Formula & Symmetry & System & Functional & Fundamental gap from one-shot GW on top of r2SCAN with SOC included [eV] & Conduction band edge spin splitting (r2SCAN+G0W0 with SOC) [eV] & r2SCAN+G0W0+SOC separation between the conduction band edge and the lowest unoccupied d state [eV] \\
\hline
aluminum chromium oxide Al$_3$CrO$_6$ & R3 & start: r²SCAN & spin-polarised G0W0@r2SCAN (with PBEsol+U's spin-orbit coupling added) & 5.52 & 0.00 & 0.00 \\